Calculated properties

At the RPBE//r2SCAN+rVV10 level, the reaction Si-H* + NiCp2 → Si-Ni(C5H5)* + CpH (ligand exchange on a hydrogen-ended surface) on H-covered Si(100)-(2×1) at 1 ML (one H per dimer atom) (1.18 nm² supercell) (remark: not checked against measurements; a spin crossing wasn't calculated; its electronic state is in doubt) shows an activation barrier (from the adsorbed state) of 1.02 eV, a transition-state energy (relative to the separated reactants) of 1.38 eV and a reverse barrier (largest rise from a minimum to a saddle) of 0.38 eV.
According to rev-vdW-DF2//r2SCAN+rVV10, the etch step (*Ge)GeBr3 → *GeBr + GeBr2(g) (GeBr2 leaving; once the site has reacted with 2 HBr) on Ge(100)-2×1 with the dangling bond of every dimer atom saturated by one H (cell area 1.28 nm²) (remark: r2SCAN+rVV10 missed its lab check on barriers; the products lie above the transition state; the saddle covers only part of the step) has an activation barrier of 0.43 eV and an overall barrier (largest rise from any state to a later one, desorption included) of 0.88 eV.
At the r2SCAN+rVV10 level, the etch step *TiBr3 + *Br → TiBr4(g) (the Ti is an adatom, and takes Br from the terrace) on Ti(0001) + 3.4 Br nm⁻² (terrace) (1.19 nm² supercell) (remark: not checked against measurements; r2SCAN+rVV10's magnetism here may be an artefact; the saddle may be that of another motion) shows an activation barrier (from an intermediate) of 0.39 eV, a reverse barrier (from an intermediate) of 0.40 eV and an overall barrier (largest rise from any state to a later one, desorption included) of 6.12 eV.
According to HSE06-D3(BJ)//r2SCAN+rVV10, the reaction O-H* + Si2Cl6 → O-Si(SiCl3)Cl2* + HCl (first ligand exchange; SiCl3 = trichlorosilyl) on amorphous HfO2 with 6.7 OH per nm² (1.19 nm² cell) (remark: r2SCAN+rVV10 missed its lab check on barriers; a lower path may exist; one patch of a glass that a learned potential made; other bonds change too; the saddle covers only part of the step) has an activation barrier (from the adsorbed state) of 0.68 eV, a transition-state energy (relative to the separated reactants) of -1.26 eV, a reverse barrier (from an intermediate) of 0.15 eV and an overall barrier (largest rise from any state to a later one, desorption included) of 0.77 eV.
According to r2SCAN+rVV10, the etch step *RuO2 + *Cl → RuO2Cl(g) (the Ru is an adatom, and takes Cl from the terrace) on Ru(10-10) + 1.1 Cl nm⁻² (terrace) (0.92 nm² supercell) (remark: not checked against measurements; its electronic state is in doubt; r2SCAN+rVV10's magnetism here may be an artefact) has an activation barrier of 0.53 eV and a reverse barrier (from the adsorbed products) of 0.07 eV.
According to HSE06-D3(BJ)//r2SCAN+rVV10, the reaction O-Ti(C5Me5)(OMe)2* + O3 → O-Ti(OMe)2(C5Me5O3)* (oxidant's insertion; following O-H* + Ti(C5Me5)(OMe)3 → O-Ti(C5Me5)(OMe)2* + MeOH; the grafted Ti is bonded to one O of the surface) on α-cristobalite SiO2(101) with 4.9 single silanols per nm² (1.63 nm² cell) (remark: not checked against measurements; its electronic state is in doubt; one determinant describes ozone poorly) has an activation barrier (largest rise from a minimum to a saddle) of 0.42 eV.
At the r2SCAN+rVV10 level, the reaction N-SiH2(NHtBu)* + H → N-SiH(NHtBu)* + H2 (hydrogen abstraction by a radical; following N-H* + SiH2(NHtBu)2 → N-SiH2(NHtBu)* + tBuNH2; the grafted Si is bonded to one NH of the surface) on β-Si3N4(0001) with 6.0 NH2 and 6.0 NH per nm² (1.50 nm² cell) (remark: not checked against measurements) shows an activation barrier (from the adsorbed state) of 0.05 eV, a transition-state energy (relative to the separated reactants) of -0.11 eV, a reverse barrier (from the adsorbed products) of 0.58 eV and an overall barrier (largest rise from any state to a later one, desorption included) of 0.05 eV.
According to rev-vdW-DF2//r2SCAN+rVV10, the reaction N (adatom) + Si (top layer) → N (top layer) + Si (adatom) (an adatom's exchange into the top layer) on clean Si0.75Ge0.25(001)-2×1, strained to the lattice of Si (−1.0%) (2.36 nm² cell) (remark: not checked against measurements; may be too high, as neighbouring dimers tilt alike at a saddle; one random arrangement of the alloy) has an activation barrier of 0.69 eV and a reverse barrier (from an intermediate) of 0.26 eV.